Q: What does r²SCAN give for C_i in Ni3Si2 (Cmcm)?
A: The binding energy of one added C atom is -2.58 eV, the volume that one added C atom takes up is 9.1 Å³ and the change of the cell's net moment with one C atom added is 0.00 μB.